Crystal & Case & Theory & Remark & Result \\
\hline
unsupported 8-cation-layer (011) slab cleaved from ferroelectric o-Hf0.5Zr0.5O2 (Pca21) & polar axis along c, alternating Hf/Zr layers, substitution of 2 Cl for one O, 1 per face per 37 Å² cell, face polarity labels taken from the as-cut slab & one-shot HSE06 on r2SCAN+rVV10 orbitals and geometries & not checked against measurements; the film left that phase as it relaxed, and what it became depends on the search; rough, as the bare film leaves this phase & E(products) − E(reactants) per O replaced by 2 Cl when the clean slab reacts with HCl and liberates H2O -1.441 eV \\
the reaction Ir(Me-amd)* → Ir(CH3NC(CH2)NCH3)* + H* on Si-terminated IrSi(011) (axes b < a < c) & Me-amd: N,N'-dimethylacetamidinate & harmonic transition-state theory on RPBE//rev-vdW-DF2 & - & 200 °C forward rate constant, log10(k/s⁻¹) -1.6; 300 °C forward rate constant, log10(k/s⁻¹) 0.8; 400 °C forward rate constant, log10(k/s⁻¹) 2.5; base-10 logarithm of the per-site reverse rate constant in s⁻¹ at 300 °C and unit coverages 5.4 \\
gas-phase reaction TeF2 + H2O → TeF(OH) + HF & - & transition-state theory on ωB97M-V//PBE0-D3(BJ) & not checked against measurements; the barrier from the reactants' complex may be much higher & lg(k′/s⁻¹) at 200 °C and 100 Pa coreactant partial pressure, pseudo-first-order 0.2; lg(k′/s⁻¹) at 300 °C and 100 Pa coreactant partial pressure, pseudo-first-order 0.6; lg(k′/s⁻¹) at 400 °C and 100 Pa coreactant partial pressure, pseudo-first-order 0.9 \\
BCl3 on the TiN(111) surface with a full monolayer of O substituting for the next N layer & molecular adsorbate, areal density 1.08 nm⁻² & vdW-DF2 & not checked against measurements; an idealized termination & adsorption energy (negative if bound) -0.38 eV \\